Simulation summary

| Compound | Space group | System | Functional | Total energy with respect to the P4/mmm configuration with 8% unlike-atom pairs [meV atom⁻¹] |
|---|---|---|---|---|
| MnCo3Al2Ga2 | P4/mmm | P4/mmm order with 17% unlike pairs | MACE-MPA-0 (machine-learned potential) | -11.87 |